ωB97X-D3(BJ) gives the first-order saddle point on the gas-phase protolysis pathway from InCl3 + HBr to InBrCl2 + HCl (singlet-state reaction) a d(In–Cl) of the breaking bond of 2.46 angstrom, a MBO(In–Cl) for the breaking bond of 0.64, a d(H–Br) of the breaking bond of 1.64 angstrom, a MBO(H–Br) for the breaking bond of 0.55, a r(In–Br) for the bond being formed of 2.64 angstrom and a Mayer bond order between the bond-forming In and Br atoms of 0.56.
ωB97X-D3(BJ) predicts that gaseous InCl2(hmds)⁻ (doublet, anion of: (bis(trimethylsilyl)amido)dichloroindium) has a centre-to-ligand In–Cl distance of 2.452 angstrom, an internuclear separation R(In–N) of 2.125 angstrom, a bond angle ∠(Cl–In–Cl) of 104 °, a smallest Cl–In–N bond angle of 104 ° and a θ_max(Cl–In–N) of 110 °.
ωB97X-D3(BJ) gives the post-reaction complex for the gas-phase ligand metathesis PtCl2(CO)2 + In(CH3)3 → Pt(CH3)Cl(CO)2 + In(CH3)2Cl (spin-zero state) an In–Cl distance (bond formed in the reaction) of 2.43 angstrom and a Mayer bond index of the In-Cl bond that the reaction creates of 0.71.